Calculated properties

* In2SbAsSe3Te3, atomically thin sheet, on the lattice of Bi2SbAsSe3Te3: DFT (PBEsol) average nearest-neighbour interatomic distance 2.727 Å, vertical distance between the top and bottom atoms 6.801 Å, mean distance between the indium site and the 6 closest atoms 2.938 Å
* palladium niobium telluride PdNb2Te6, atomically thin sheet, -0.75% biaxial strain in its plane: r2SCAN meta-GGA average nearest-neighbour interatomic distance 2.720 Å, vertical distance between the top and bottom atoms 4.266 Å, shortest bond length from Nb to its first coordination sphere 2.818 Å, longest center-to-vertex distance in the Nb coordination polyhedron 2.959 Å
* ordered Hf0.8Zr0.2N in R-3m, +3% biaxial strain in the (010) plane, other dimensions held: DFT (PBEsol) average nearest-neighbour interatomic distance 2.273 Å, shortest bond length from Hf to its first coordination sphere 2.246 Å, longest center-to-vertex distance in the Hf coordination polyhedron 2.323 Å
* TiSn3S6Se2 in Cm, +2.4% biaxial strain in the (001) plane, other dimensions held: DFT (PBEsol) average nearest-neighbour interatomic distance 2.514 Å, shortest bond length from S to its first coordination sphere 2.338 Å, longest center-to-vertex distance in the S coordination polyhedron 2.679 Å
* strontium aluminum titanium oxide SrAl2TiO6 in Imm2, -3% biaxial strain in the (010) plane, other dimensions held: DFT (PBE) average nearest-neighbour interatomic distance 1.897 Å, shortest bond length from Sr to its first coordination sphere 2.235 Å, longest center-to-vertex distance in the Sr coordination polyhedron 2.439 Å
* rutile titanium dioxide in P42/mnm, +4.5% shear strain between [100] and [001]: DFT (PBEsol) average nearest-neighbour interatomic distance 1.930 Å, shortest bond length from Ti to its first coordination sphere 1.930 Å, longest center-to-vertex distance in the Ti coordination polyhedron 1.978 Å
* intermetallic GdFe4Al8 in I4/mmm, -2.4% biaxial strain in the (001) plane, other dimensions held: DFT (PBEsol) average nearest-neighbour interatomic distance 2.521 Å, shortest bond length from Al to its first coordination sphere 2.458 Å, longest center-to-vertex distance in the Al coordination polyhedron 3.131 Å
* chalcopyrite MgSiP2 in I-42d, +1.6% uniaxial strain along [001], other dimensions held: DFT (PBEsol) average nearest-neighbour interatomic distance 2.332 Å, shortest bond length from P to its first coordination sphere 2.259 Å, longest center-to-vertex distance in the P coordination polyhedron 2.259 Å
* bismuth vanadium selenide BiVSe4 in P-6m2, +4.5% shear strain between [11-20] and [0001]: PBE+D3(BJ) average nearest-neighbour interatomic distance 2.712 Å, shortest bond length from Bi to its first coordination sphere 2.883 Å, longest center-to-vertex distance in the Bi coordination polyhedron 2.884 Å
* intermetallic Ni2PdSn in Fm-3m, on the lattice of Ni2CuSn: DFT (PBEsol) average nearest-neighbour interatomic distance 2.553 Å, mean distance between the palladium site and the 8 closest atoms 2.553 Å
* zinc tin nitride in R3m, on the lattice of ZnGeN2: DFT (PBEsol) average nearest-neighbour interatomic distance 1.932 Å, mean distance between the tin site and the 4 closest atoms 2.001 Å
* intermetallic Pt2AuAg in Pmm2, on the lattice of Ni2AuAg: DFT (PBEsol) average nearest-neighbour interatomic distance 2.668 Å, mean distance between the platinum site and the 12 closest atoms 2.693 Å
* ordered Hf0.25Ti0.5Zr0.25O2 in Pmm2, +3.6% shear strain between [010] and [001]: DFT (PBEsol) average nearest-neighbour interatomic distance 1.979 Å, shortest bond length from Hf to its first coordination sphere 2.011 Å, longest center-to-vertex distance in the Hf coordination polyhedron 2.139 Å
* lanthanum dititanate in Cmc21, +2.4% shear strain between [010] and [100]: r2SCAN meta-GGA average nearest-neighbour interatomic distance 1.971 Å, shortest bond length from La to its first coordination sphere 2.415 Å, longest center-to-vertex distance in the La coordination polyhedron 3.091 Å
* sodium copper palladium fluoride Na4CuPdF8 in P-1, +1.6% biaxial strain in the (100) plane, other dimensions held: r2SCAN meta-GGA average nearest-neighbour interatomic distance 2.041 Å, shortest bond length from Na to its first coordination sphere 2.261 Å, longest center-to-vertex distance in the Na coordination polyhedron 2.731 Å
* Al2In4N3As3 in Cm, on the lattice of In4Al2N3P3: DFT (PBE) average nearest-neighbour interatomic distance 2.132 Å, mean distance between the arsenic site and the 4 closest atoms 2.485 Å
* silver manganese oxide AgMn4O8 in R-3m, +2.4% uniaxial strain along [11-20], other dimensions held: DFT (PBEsol) average nearest-neighbour interatomic distance 1.950 Å, shortest bond length from Ag to its first coordination sphere 2.457 Å, longest center-to-vertex distance in the Ag coordination polyhedron 2.488 Å
* monoclinic BaBiO3 in C2/m, +6.75% shear strain between [010] and [001]: DFT (PBEsol) average nearest-neighbour interatomic distance 2.275 Å, shortest bond length from Bi to its first coordination sphere 2.106 Å, longest center-to-vertex distance in the Bi coordination polyhedron 2.332 Å
* stannite CZTS, +2.4% biaxial strain in the (100) plane, other dimensions held: DFT (PBE) average nearest-neighbour interatomic distance 2.381 Å, shortest bond length from Cu to its first coordination sphere 2.355 Å, longest center-to-vertex distance in the Cu coordination polyhedron 2.357 Å
* intermetallic SmLaRh2Pt2 in Imm2, +3% biaxial strain in the (001) plane, other dimensions held: DFT (PBEsol) average nearest-neighbour interatomic distance 2.872 Å, shortest bond length from Sm to its first coordination sphere 3.162 Å, longest center-to-vertex distance in the Sm coordination polyhedron 3.397 Å
* lead zirconium tin oxide Pb2ZrSnO6 in Fm-3m, on the lattice of Ba2ZrSnO6: r2SCAN meta-GGA average nearest-neighbour interatomic distance 2.248 Å, mean distance between the lead site and the 12 closest atoms 2.948 Å
* MoTe2, sheet, +3% uniaxial strain in its plane, at right angles to a shortest lattice vector: DFT-LDA average nearest-neighbour interatomic distance 2.689 Å, vertical distance between the top and bottom atoms 3.556 Å, shortest bond length from Mo to its first coordination sphere 2.689 Å, longest center-to-vertex distance in the Mo coordination polyhedron 2.710 Å, in-plane strain perpendicular to the loading direction -0.580 %
* silver bismuth oxide AgBiO2 in R-3m, on the lattice of NaBiO2: r2SCAN meta-GGA average nearest-neighbour interatomic distance 2.432 Å, mean distance between the silver site and the 6 closest atoms 2.548 Å
* ordered Hf0.5Ti0.5SSe, atomically thin sheet, +0.8% biaxial strain in its plane: r2SCAN meta-GGA average nearest-neighbour interatomic distance 2.511 Å, vertical distance between the top and bottom atoms 3.088 Å, shortest bond length from Ti to its first coordination sphere 2.454 Å, longest center-to-vertex distance in the Ti coordination polyhedron 2.581 Å
* La3LuO6 in Pm, +3.6% shear strain between [001] and [010]: DFT (PBE) average nearest-neighbour interatomic distance 2.294 Å, shortest bond length from Lu to its first coordination sphere 2.154 Å, longest center-to-vertex distance in the Lu coordination polyhedron 2.429 Å
* intermetallic CaMg2Bi2 in P-3m1, on the lattice of CaMg2Sb2: DFT (PBE) average nearest-neighbour interatomic distance 2.966 Å, mean distance between the bismuth site and the 7 closest atoms 3.056 Å
* Al4In3NAs6 in R3m, on the lattice of Ga3Al4NAs6: r2SCAN meta-GGA average nearest-neighbour interatomic distance 2.336 Å, average distance from the In site to its first coordination shell 2.453 Å
* InHfN2F in P-6m2, on the lattice of GaHfN2F: DFT (PBE) average nearest-neighbour interatomic distance 2.030 Å, mean distance between the indium site and the 5 closest atoms 1.976 Å
* Zr2CN in P4/mmm, +3% uniaxial strain along [001], other dimensions held: DFT (PBEsol) average nearest-neighbour interatomic distance 2.307 Å, shortest bond length from C to its first coordination sphere 2.307 Å, longest center-to-vertex distance in the C coordination polyhedron 2.375 Å
* intermetallic Co3Sn2 in R-3m, +4.5% biaxial strain in the (0001) plane, other dimensions held: DFT (PBEsol) average nearest-neighbour interatomic distance 2.574 Å, shortest bond length from Co to its first coordination sphere 2.537 Å, longest center-to-vertex distance in the Co coordination polyhedron 2.890 Å
* cobalt boride Co4B3 in C2/c, +3% biaxial strain in the (100) plane, other dimensions held: DFT (PBE) average nearest-neighbour interatomic distance 1.999 Å, shortest bond length from B to its first coordination sphere 1.891 Å, longest center-to-vertex distance in the B coordination polyhedron 2.572 Å
* Bi2Te3, sheet, +1% uniaxial strain along a shortest lattice vector: DFT (PBEsol) average nearest-neighbour interatomic distance 3.079 Å, vertical distance between the top and bottom atoms 7.475 Å, shortest bond length from Te to its first coordination sphere 3.041 Å, longest center-to-vertex distance in the Te coordination polyhedron 3.232 Å, in-plane strain perpendicular to the loading direction -0.262 %